Calculated properties

crystal, system, theory, remark, result
Si dangling bond backed by two C and one N near the nitrided SiO2/4H-SiC(11-20) interface, "0.6 Å into the 4H-SiC from interface 2, total charge 0, reaction: Si• + H2 → Si-H + H", hybrid DFT (HSE06), one path at one site in one model; this method missed its lab check, "EIS − E(DB⁰) − E(H2, gas) 0.45 eV; energy of the separated products relative to the separated reactants 0.62 eV"
Si_db (back-bonded to two Si and one O) in the vicinity of the interface of HfO2/SiO2 on a Si(001) substrate (model no. 2), "0.5 Å into the Si from interface 1, the upper (001) face of Si against SiO2, total charge 0, reaction: Si• + H2 → Si-H + H", RPBE, "one path at one site in one model; the released atom ends up bonded, not free; the same calculation in HSE06 missed its lab check", "EIS − E(DB⁰) − E(H2, gas) 0.07 eV; TS energy referenced to the separated reactants, neutral dangling bond and gas-phase H2 0.88 eV; energy change from the isolated neutral dangling bond and gaseous H2 to the final state -0.65 eV; energy of the separated products relative to the separated reactants 1.08 eV"